compound  theory  remark  energy of reaction with all species adsorbed separately [eV]
reaction Ru(MeCp)2* → Ru(MeCp)* + (MeCp)* on Ru(0001)  optB88-vdW//rev-vdW-DF2  this method puts whole depositions too far uphill  -2.24